## trimolybdenum silicide (Pm-3n, No. 223), carbon trapped by the silicon vacancy, C next to 6 Mo, including the vacancy's formation, C taken from CH4 with release of H2, removed Si referred to the pure element
RPBE on rescaled r2SCAN geometries results
remark: not checked against measurements
solution energy E_sol excluding zero-point energy: 5.87 eV
zero-point-corrected dissolution energy (zero-point term from r²SCAN): 5.27 eV

## amorphous InGaZnO4 (cooled at 3 K/ps), In atom (neighbours O at 2.12, 2.17, 2.20, 2.22, 2.23 and 2.29 Å; nearest metal Ga at 3.03 Å; 4.52 Å from the defect) at an O vacancy with one H 2.8 Å away (charge 0; as H on metal; the missing O was bonded to 1 Ga and 3 Zn; the metals nearest to the vacant site are Zn at 1.9 Å, In at 2.2 Å, Zn at 2.6 Å, Zn at 2.7 Å and Zn at 3.1 Å)
HSE06 on r2SCAN geometries results
remark: a learned potential made the glass; it may ionize in a larger cell; this form is never the stable one in HSE06
local s spin magnetization inside the PAW sphere: 0.004 electrons
p-projected spin density integrated over the atomic PAW sphere: 0.000 electrons
d component of the site-projected spin magnetisation (PAW sphere): 0.000 electrons

## tungsten (Im-3m, No. 229), solute Rh atoms
PBEsol on r2SCAN geometries results
remark: the same calculation in r2SCAN missed its lab check on differences between solutes
equilibrium Ea for diffusion via vacancies, from the ground-state site: 4.50 eV

## AlN in the P63mc structure containing 6.7×10²⁰ carbon impurities per cubic centimeter on 1.39% of the aluminum lattice positions, periodic array of neutral dopants, at the undoped r2SCAN lattice, site symmetry m, no spin-orbit coupling
LAK on r2SCAN geometries results
remark: not checked against measurements; another form is close in energy, and other methods may prefer it
theoretical ε̄_p(min) − EV of the in-gap C p level, minority spin: 5.20 eV
theoretical lowest energy of the minority-spin C p-like state in the forbidden gap, measured from the valence-band maximum: 5.09 eV
theoretical top of the spin-minority C p states within the gap relative to the valence band maximum: 5.23 eV
occupation of the minority-spin C p level in the band gap: 0.0 %
fraction of the minority-spin C p in-gap state localized on C: 48 %

## monoclinic zirconia, Cl–Si defect pair (ClO–SiZr), charge 0, spin 1/2, on the O site with 3 Zr at a mean 2.09 Å, about C1 symmetry, nucleus: Si with 5 O at 1.72 to 1.86 Å and 1 Cl at 2.35 Å, part of the defect, 4.67 Å from the atom with the most spin
HSE06 results
remark: this charge is never the stable one
spin-up minus spin-down electron count in the atom's Voronoi cell: 0.000 electrons

## reaction Ru(CH2CHCHCH2)(PhEt)* → Ru(CH2CHCHCH)(PhEt)* + H* on Ru(10-15) precovered with 5.9 O per nm², 1.69 nm² cell, PhEt: ethylbenzene
harmonic transition-state theory on rev-vdW-DF2 results
remark: this method missed its lab check on clean surfaces' barriers; the layer rearranges into a higher form than its reference, and a lower one may exist; the search may have missed a lower arrangement of the layer; may be too fast, as any rise to the separated fragments isn't counted
log10 k_fwd (s⁻¹) at 200 °C: 8.5
log10 k_fwd (s⁻¹) at 300 °C: 9.3
log10 k_fwd (s⁻¹) at 400 °C: 9.8
log10 of the reactive sticking coefficient at 300 °C, neglecting site blocking by the layer: 0.0

## aqueous conversion of [RuO(OH)4] (square pyramidal, singlet) to [RuO2(OH)2(H2O)] (trigonal bipyramidal, triplet), balanced by liquid water
ωB97M-V/SMD//B3LYP-D4 with 12 explicit outer waters and a learned potential's vibrations results
remark: not checked against measurements; unsure by about 10 kJ/mol; a structure keeps a stray imaginary mode
ΔG°(25 °C): 9.0 kJ/mol

## a bilayer of SnSSe (S-Sn-Se from the bottom) on PtSe2 sliding from AbC AcB to AbC BaC stacking, sites lettered from the bottom, anions in capitals, strained to a common lattice
LDA results
remark: not checked against measurements; rough, as the gap is nearly or fully closed; the LDA lacks long-range dispersion
E_bind in the AbC BaC configuration: 13.04 meV/Å²

## dissociation of adsorbed SiH2I2 into adsorbed SiHI2 and H on the Si-terminated (111) surface of C54-phase TiSi2 with 8.8 preadsorbed Si atoms per nm², 1.36 nm² cell
optB88-vdW//rev-vdW-DF2 results
remark: not checked against measurements
reaction energy with each species adsorbed separately: -0.57 eV

## added argon atom in amorphous Ti37Al27C36, mean over cells, without zero-point energy
PBEsol on rescaled r2SCAN geometries results
remark: not checked against measurements; a saddle's energy may be too low, if the glass itself settled; an unconverged hop may be higher; leaves out a cell with no converged saddle; for H in metallic glasses such barriers are mostly above the measured ones; a learned potential made the glass
permeation activation energy per atom relative to Ar gas: 6.42 eV

## a 2-atom Co cluster on Ge(100)-(2×1), with one H on each dimer atom, lowest form found, including any reaction with the surface
rev-vdW-DF2 results
remark: the same calculation in r2SCAN+rVV10 missed its lab check; an atom lies within the surface; includes the cost of raising sunken adatoms to the surface; it reacts with the surface, and a lower structure may well be missing
cluster binding energy per atom vs. separated adatoms on the surface (positive = bound): 0.58 eV

## amorphous gallium zinc oxide with an atomic Ga:Zn ratio of 5:1, O atom (neighbours Ga at 1.80 Å (which has 4 O), Ga at 1.86 Å (6 O), Ga at 2.33 Å (5 O); 3.69 Å from the defect) at an O vacancy (charge 0; the missing O was bonded to 3 Ga; nearest metals Ga at 1.3 Å, Ga at 1.4 Å, Ga at 3.0 Å, Ga at 3.2 Å and Ga at 3.5 Å), 1 eV broadening, energy scale calibrated to ZnO's measured peak
r2SCAN with a full core hole results
remark: not checked against measurements; a learned potential made the glass; includes a lasting rearrangement of the glass
peak absorption cross section at the oxygen K edge (1st peak out of 2): 0.91 Mb
oxygen K-edge photoabsorption cross section at peak 2 of 2: 0.77 Mb

## Si-O bond-breaking step in the wet etch of SiF3-OGa(OH)2(H2O) (cluster model of Ga silicate) by aqueous F⁻, 3 further explicit waters, etchant at 1 mol/L, associative path
r2SCAN-D4/SMD//B3LYP-D4 results
remark: this method missed its lab check; the change with temperature is unreliable; the metal has fewer neighbors than in many solids, so may react far more easily than its film; the metal may hold too few waters; forms with a further bridge, which can be much lower, were left out
log₁₀(k_TST/s⁻¹) per bond (80 °C, [etchant] = 1 M): 8.6

## β-Ga2O3 (C2/m), Hf on Ga's site next to a vacancy of Ga, charge -2, on the Ga site with 4 O at 1.84 to 1.87 Å, atom: O with 2 Ga at 1.95 to 1.96 Å and 1 Hf at 2.04 Å, 2.0 Å from the defect
r2SCAN results
ground-state q_Bader(O): -1.30 e
Δq_Bader(O) relative to the pristine bulk: 0.00 e

## GaN(10-10) whose top Ga and N atoms bear one F and one H respectively, with 3 F substituted for each of 1.0 N per nm², 0.99 nm² cell
r2SCAN+rVV10 results
remark: a rebuilt layer, which a real surface needn't reach; from a provisional projection
mean ICOHP of the intact Ga–N back bonds before modification, for surface Ga bonded to 1 F of the added atoms: -5.69 eV
bond-averaged ICOHP for intact back bonds from surface Ga with 1 added F to neighboring N, after modification: -6.12 eV

## amorphous phase of In-Ga-Zn-O with 3:2:1 cation stoichiometry, O atom (neighbours Ga at 1.82 Å (which has 4 O), In at 2.13 Å (6 O), In at 2.19 Å (6 O); 3.36 Å from the defect) at an O vacancy (charge +2; the missing O was bonded to 1 In and 2 Ga; nearest metals In at 2.3 Å, Ga at 2.3 Å, Ga at 2.4 Å, In at 2.9 Å and In at 3.4 Å)
r2SCAN results
remark: such values missed their lab check; a learned potential made the glass; includes a lasting rearrangement of the glass; the sign means little, as η is near 1
C_Q (e²qQ/h) of ¹⁷O: 5.27 MHz
quadrupole asymmetry parameter η: 0.99